Crystal, Case, Method, Remark, E_seg relative to the most stable site in bulk Ru (negative if bound) [eV]
"C atom occupying a grain-boundary interstice in hcp Ru, asymmetric 64° boundary, (8 9̄ 1 12)/(3 2 5̄ 1̄8)", "site at rank 1 of 106 in descending stability according to a machine-learned interatomic potential, solute atoms per area 0.8 nm⁻²", PBEsol, not checked against measurements, -1.72